DFT results

CH4 adsorbed on hydroxylated monoclinic HfO2(-111), with 2.3 terminal OH, 2.3 bridging OH and 2.3 H2O per nm² (coverage 0.76 per nm², intact) was studied in RPBE-D3//r²SCAN+rVV10 (remark: not checked against measurements), where its adsorption energy E_ads (negative = exothermic) equals -0.21 eV.
Within r²SCAN+rVV10, pseudomorphic Al on Os(0001) (3 monolayers) is found to have a work function, φ of 4.00 eV, a shortest distance between the first layer and substrate Os atoms of 2.63 Å and a magnitude of the Hirshfeld spin moment per top-layer atom of 0.00 μ_B.
Within ωB97M-V/SMD//B3LYP-D4 with 12 explicit outer waters and a learned potential's vibrations, the aqueous conversion of [Y(HO2)(OH)(H2O)5]⁺ (dodecahedral, singlet, ligand bound by 1 O and 1 OH, protonated at coordinated O) to [Y(HO2)(OH)(H2O)4]⁺ (pentagonal bipyramidal, singlet, ligand bound by 1 O and 1 OH, protonated at coordinated O) (balanced by liquid water; ligand, in any protonation state: peroxide) (remark: not checked against measurements; unsure by about 10 kJ/mol) is found to have a change in standard Gibbs free energy at 25 °C of 17.0 kJ mol⁻¹.
an α-In2Se3-type monolayer of In2S3 in its polar form (the polar form is taken with its fourfold metal below and sixfold above, in an applied vertical field D/ε0, positive upward, atoms held fixed, steps are vacuum above minus below, without the applied field's own drop) was studied in r²SCAN+rVV10 (remark: not checked against measurements), where its potential step ΔV under a vertical field of 2 V/nm equals -102.9 mV.